{"compound": "cubic barium titanate", "space_group": "Pm-3m, cubic", "system": "uniaxially strained by +0.5% along [110]", "method": "PBEsol", "CBM effective mass [m_e]": 0.57, "experimental value": "BaTiO3 (P4mm): electron mass = 6.5 m_e (n-type)"}
{"compound": "AlGa3AsP2Sb", "space_group": "Amm2, orthorhombic", "method": "r2SCAN", "CBM effective mass [m_e]": 0.17}
{"compound": "antimony selenide", "space_group": "Pnma, orthorhombic", "method": "revTPSS", "remark": "doubtful: the k-points may have missed a band edge, or a crossing of bands", "CBM effective mass [m_e]": 0.52, "experimental value": "electron mass = 2.2 m_e"}
{"compound": "Ba4Hf3ZrO10S2", "space_group": "P4mm", "method": "PBE", "CBM effective mass [m_e]": 0.58}
{"compound": "zirconium germanate", "space_group": "R-3m, rhombohedral", "method": "PBEsol", "CBM effective mass [m_e]": 0.47}
{"compound": "ordered InSe0.75S0.25", "space_group": "P3m1, trigonal", "method": "LDA", "remark": "doubtful: the gap is so narrow that the bands may be inverted", "CBM effective mass [m_e]": 0.06}
{"compound": "InGa5Al2S8", "space_group": "P3m1", "method": "LDA", "CBM effective mass [m_e]": 0.61}
{"compound": "ordered LiBr0.75Cl0.25", "space_group": "Pm-3m, cubic", "system": "applied [001]–[110] shear of +3.38%", "method": "PBE", "CBM effective mass [m_e]": 0.38}
{"compound": "scandium(III) telluride", "system": "two-dimensional crystal, uniaxially strained by +2% along a shortest lattice vector", "method": "r2SCAN", "remark": "doubtful", "CBM effective mass [m_e]": 0.56}
{"compound": "Sr2AlTaO6", "space_group": "P4/mmm", "method": "r2SCAN", "remark": "doubtful", "CBM effective mass [m_e]": 0.43}
{"compound": "SnTiSr2O6", "space_group": "I4/m, tetragonal", "method": "rev-vdW-DF2", "CBM effective mass [m_e]": 0.56}
{"compound": "InSn2NbO6", "space_group": "P4/mmm", "method": "PBEsol", "remark": "doubtful", "CBM effective mass [m_e]": 0.43}